Calculated properties

the aqueous oxidation of the Si-H bond in SiH3-H by H2O2 with HF (3 further explicit waters, etchant at 1 mol/L, its parts already together, one-step oxidation) was studied in PBE0-D3(BJ)/SMD//B3LYP-D4 (remark: this method missed its lab check), where its Gibbs energy of activation at 25 °C taken as the largest increase from the reactants or any preceding minimum equals 125.6 kJ mol⁻¹ and its per-bond log10 TST rate (rate in s⁻¹) for 1 M preassociated etchant at T = 25 °C equals -9.2.